[r²SCAN] monoclinic Na2LiIrO4 (P2/m): cohesive energy with spin-orbit coupling = 4.22 eV/atom
[r²SCAN] trigonal LaIr2O6 (P-31m): cohesive energy with spin-orbit coupling = 5.43 eV/atom